First-principles data

compound & space group & system & method & remark & result \\
\hline
MgRuGa & Pmmm & - & r2SCAN-L & - & DOS within ~0.2 eV of EF 0.570 states/eV per atom; mean magnitude of the group velocity on the Fermi surface 4.672 10⁵ m/s \\
Ba₂Bi₂O₂Se₃ & C2/m & - & HLE16 & doubtful & directional harmonic mean hole mass ⟨1/mh*⟩⁻¹ 0.627 mₑ \\
Mg₂Cu₃Zn₃ & Amm2 & - & PET-MAD-S 1.6 (machine-learned potential) & - & minimum optical phonon frequency ω_min at the Γ point (imaginary modes negative) 66.23 cm-1 \\
ordered Mg₃In₀.₅Al₀.₅ & P4/mmm & - & mBEEF & - & mean atomic volume 21.2 Å^3/atom \\
Zn₆Se₂Te₃S & C2 & - & TASK & - & DOS within ~0.4 eV of EF 0.122 states/eV per atom \\
CsErS₂ & R3̄m & -1.2% isotropic strain within the (0001) plane & PBEsol & - & magnetic moment per atom 0.75 Bohr magnetons per atom \\
LuCuO₂ & P6₃/mmc & - & TPSSh & - & theoretical direct gap Eg,dir 3.648 eV \\
indium arsenide & P6₃/mmc & - & PBEsol & - & DOS within ~0.4 eV of EF 0.428 states/eV per atom; Γ-point frequency of the computational cell's topmost phonon branch 170.3 cm-1 \\
Ta₄Al & I4/m & - & HISS & - & theoretical energy gap 0.00 eV \\
ScZrSnN & P3̄m1 & - & r²SCAN & - & DOS within ~0.2 eV of EF 0.329 states/eV per atom \\
TaNi₆In & P4/mmm & - & MACE-MPA-0 (machine-learned potential) & - & G_Hill 91.10 GPa; polycrystalline Young's modulus (Hill) 233.6 GPa; stiffness matrix element C11 275.1 GPa; stiffness matrix element C12 143.2 GPa; stiffness matrix element C13 132.8 GPa; stiffness matrix element C33 244.0 GPa \\
cadmium hafnate & R3̄ & under biaxial strain of +2.4% in the (101̄0) plane, other dimensions fixed & HSE06 & - & minimum optical phonon frequency ω_min at the Γ point (imaginary modes negative) 87.21 cm-1 \\